First-principles data

r2SCAN+rVV10 gives CuZn(110) bonded to ZrSiO$_4$(101) (zircon type) (remark: this method failed a lab check: a work of adhesion's change between two substrates) a reversible work per unit area to separate the interface into two free surfaces of 1.10 J/m2, a metal–substrate work of adhesion W$_a$ (not exceeding 2σ_metal) of 1.10 J/m2 and a contact angle θ of 108 degrees.